## Ag(100)|MgO|NiO|MgO at +0.25% strain
PBE+U results
φ: 3.04 eV
ΔE_ordering: 74.8 meV
film stress–thickness product: -1.24 N/m
interface separation work (W_sep): 0.363 J m-2

## MgO/NiO/Pt(100) at −0.3% strain
Our DFT code (r2SCAN) results
φ: 3.15 eV
ΔE_ordering: 142 meV
interface separation work (W_sep): 1.15 J m-2

## 2% compressively strained Au(100)/MgO/MgO/NiO heterostructure
Our DFT code (PBE) results
φ: 4.55 eV
ΔE_ordering: 113 meV
film stress–thickness product: -5.35 N/m
interface separation work (W_sep): 0.475 J m-2

## strained Rh/Ni₂/Co₁/Re₁/Au₁/Ag₁ multilayer (ε = +1.5%)
spin-polarised PBEsol results
φ: 4.86 eV
ideal work of separation of the cap layer: 6.76 J m-2

## Pd(100)|MgO|NiO|MgO at −0.7% strain
PBE+U results
φ: 3.50 eV
ΔE_ordering: 108 meV
film stress–thickness product: -26.6 N/m
interface separation work (W_sep): 0.684 J m-2

## Pd(100)|NiO|NiO|NiO at −1% strain
Our DFT code (r2SCAN) results
φ: 3.93 eV
ΔE_ordering: 127 meV
film stress–thickness product: -22.5 N/m
interface separation work (W_sep): 1.50 J m-2

## Mo(100)/MgO/MnO stack at a strain of −2%
VASP (PBE+U) results
φ: 2.21 eV
ΔE_ordering: 16.2 meV
interface separation work (W_sep): 2.06 J m-2

## Pt/Co₃/Rh₁/Zn₁ stack under −2% strain
Quantum ESPRESSO (ultrasoft) results
φ: 4.58 eV
ideal work of separation of the cap layer: 5.00 J m-2

## NiO/MnO/NiO/Ag(100) heterostructure (ε = +0.7%)
VASP (PBE+U) results
φ: 3.71 eV
ΔE_ordering: 49.6 meV
interface separation work (W_sep): 0.512 J m-2

## stack of platinum substrate, Co₃ film and Cu₁ capping layer at a strain of −2%
Quantum ESPRESSO (ultrasoft) results
φ: 4.68 eV

## Ag(100)|NiO|NiO at −0.7% strain
PBE+U results
φ: 3.62 eV
ΔE_ordering: 59.6 meV
film stress–thickness product: -2.08 N/m
interface separation work (W_sep): 0.425 J m-2

## Ag(100)/MgO/MnO stack at a strain of −2%
VASP (PBE+U) results
φ: 2.85 eV
ΔE_ordering: 36.2 meV
film stress–thickness product: -11.1 N/m
interface separation work (W_sep): 0.357 J m-2

## Au(100)/MgO/MnO/NiO stack under 1.5% compressive strain
Our DFT code (r2SCAN) results
φ: 3.82 eV
ΔE_ordering: 33.3 meV
film stress–thickness product: -2.47 N/m
interface separation work (W_sep): 1.48 J m-2

## Rh/Ni₁/Co₃/Ir₂/Cu₁ multilayer under −1.5% strain
spin-polarised PBEsol results
φ: 5.07 eV
ideal work of separation of the cap layer: 5.44 J m-2

## Mo(100)|CaO|MnO|ZnO at −1% strain
VASP (PBE+U) results
φ: 3.39 eV
ΔE_ordering: 25.0 meV
film stress–thickness product: -2.49 N/m
interface separation work (W_sep): 2.96 J m-2

## MnO/CaO/Mo(100)
VASP (PBE+U) results
φ: 2.76 eV
ΔE_ordering: 16.4 meV
film stress–thickness product: -6.19 N/m
interface separation work (W_sep): 1.65 J m-2